crystal	space group	system	experiment	theory	HSE06 bandgap (35% HF exchange) [eV]
SnSe	No. 166	share: 35	SnSe (orthorhombic distorted rock salt): band gap 0.9 eV (300 K, indirect)	HSE06 with 35% exact exchange	0.15